LaHg3 [Pm-3m] / PBEsol / energy of formation -0.43 eV/atom
Ag2GeTe3 [Cc] / LDA (remark: doubtful: it includes the strain energy of another functional's geometry) / energy of formation 0.03 eV/atom
GeBiSb3Se7 [P3m1, trigonal] / rVV10 / energy of formation -0.28 eV/atom
BeHgZn2Te4 [I-42m, tetragonal] / PBEsol / energy of formation -0.29 eV/atom
Ga4AsPSb2 [Pm, monoclinic] / PBE / energy of formation -0.24 eV/atom
K3TaO8 [I-42m, tetragonal] / SevenNet-l3i5+D3(BJ) (machine-learned potential) / energy of formation -1.52 eV/atom
CuGaS2 [Ama2] / LAK (remark: doubtful: it includes the strain energy of another functional's geometry) / energy of formation -0.76 eV/atom
AgAlTe2 (silver aluminum ditelluride) [Amm2, orthorhombic] / PBE+D3(BJ) / energy of formation -0.09 eV/atom
Al4B4N7As [Pmm2, orthorhombic] / MACE-MPA-0 (machine-learned potential) (remark: doubtful: it includes the strain energy of another functional's geometry) / energy of formation -0.55 eV/atom
AsGaAlP3 [P3m1, trigonal] / PBEsol / energy of formation -0.10 eV/atom
GaB5N5P [Amm2, orthorhombic] / PBE+D3 (remark: doubtful: it includes the strain energy of another functional's geometry) / energy of formation -0.61 eV/atom
AgCu2Ti2 [R3m] / vdW-DF-cx (remark: doubtful: it includes the strain energy of another functional's geometry) / energy of formation 0.13 eV/atom
ZrTi3TaN5 [I4mm] / r2SCAN (remark: doubtful: it includes the strain energy of another functional's geometry) / energy of formation -1.72 eV/atom
CoNi2Cu3Sn2 [Pm, monoclinic] / PBE (remark: doubtful: it includes the strain energy of another functional's geometry) / energy of formation 0.01 eV/atom
Ta2NbP3 [P-62c] / PBE (remark: doubtful: it includes the strain energy of another functional's geometry) / energy of formation -0.40 eV/atom
La2RuBiO6 [Fm-3m, cubic] / LDA / energy of formation -2.19 eV/atom